DFT results

rhombohedral YbZr4S8 (R-3m, No. 166); r²SCAN; shortest Zr–S bond length: 2.56 Å; shortest Yb–S bond length: 2.71 Å
tetragonal YGaGe (I41md, No. 109); r²SCAN; wavelength of the reflectance dip: 410 nm; reflectance at the dip: 42 %
monoclinic Ti6C5O (C2/m, No. 12); r²SCAN; real part of the dielectric constant at a wavelength of 633 nm: 8.7; ε″(633 nm): 10
monoclinic TlAlV2O8 (C2/m, No. 12); r²SCAN; 3d-projected electron count per V site in the occupied bands: 2.9; normalized first moment of the occupied V 3d projected density of states about the VBM: -3.15 eV; 2p-projected electron count per O site in the occupied bands: 4.8; normalized first moment of the occupied O 2p projected density of states about the VBM: -2.32 eV